AgBSe₂ (P1, #1), Sb at the Se position (Sb_Se) (site 2 of 4), substituted fraction x = 1/16; DFT-HSE06 (remark: doubtful: it includes the strain energy of another functional's geometry); substitutional energy: 2.53 eV
LaAuO(101) surface (P4/nmm, #129), 10.6-Å-thick slab; DFT-HSE06; calculated band gap: 0.92 eV
ordered Al₁.₅Ga₂.₅C₃ (Pm, #6); PET-OMat-S (machine-learned potential); transverse sound velocity v_t of the polycrystalline aggregate: 4.459 km/s; Θ_D (elastic): 637.2 K
vysotskite (palladium(II) sulfide), Ca at the Pd position (Ca_Pd) (site 3 of 3), substituted fraction x = 1/16; vdW-DF3-opt2 (remark: doubtful: it includes the strain energy of another functional's geometry); substitutional energy: -2.50 eV
monteponite (cadmium(II) oxide), Ni at the Cd position (Ni_Cd), substituted fraction x = 1/16; r2SCAN+rVV10 (remark: doubtful: the average over energy may be far from the value at the Fermi level itself, and can even change the other way); N(E) within ~0.4 eV of E_F: 0.203 states/eV per atom
ordered TiPtS₀.₅Se₃.₅ (P3m1, #156), neutral Pt vacancy (V_Pt) (site 2 of 2), 36-atom cell, chemical potentials of the pure elements; PET-OMat-S (machine-learned potential) (remark: doubtful: it includes the strain energy of another functional's geometry); formation enthalpy: 3.04 eV
ZnInAsSe(11-20) surface (R3m, #160), 16.7-Å-thick slab; DFT-PBEsol; VBM depth below vacuum: 5.12 eV
MgZrPdAg (F-43m, #216); DFT-r2SCAN; enthalpy of formation: -0.40 eV/atom